DFT results

the reaction AlBrI3* → AlI3* + Br* on Al-terminated γ-TiAl(110) was studied in rev-vdW-DF2 (remark: a reactant or product has no intact minimum), where its Al-Br distance in the transition state (breaking bond) equals 4.62 Å, its magnitude of the transition state's imaginary frequency (rigid slab) equals 11 cm-1, its net Bader charge on the adsorbate in the transition state equals -2.48 e and its zero-point correction to the forward barrier equals 0.00 eV.